DFT results

Q: What does HSE06 ΔSCF on r2SCAN+rVV10 geometries give for a surface Ti atom (bonded to 5 O, and to C of the adsorbate; 0.7 Å below the adsorbate-free surface's top heavy atom; one of 2 alike) beside intact adsorbed MgCp2 on bare (101) surface of anatase TiO₂ (coverage 0.86 per nm²) (remark: its lab check passed, but had no case like this; partly dissociated, with a bond stretched by over 18%; less sure, as electrons probably drifted into a level that the hole pulls down; less sure for a transition metal in a compound)?
A: The core-level Ti 2p3/2 binding-energy shift (relative to the substrate's own line) is -0.58 eV.